amorphous Zr2Al2O7, reaction Al-O + HCl → Al-Cl + H-O of one molecule with one Al-O bond, at one 1.78 Å bond picked for a low transition state, with the attacked Al bonded to 4 O, and the leaving O to 1 Al and 2 Zr at angles of 93° and 104° to the bond, before the molecule comes by r2SCAN+rVV10 (remark: a learned potential made the glass) -> q_Bader(attacked Al) 2.48 e, leaving O Bader charge -1.46 e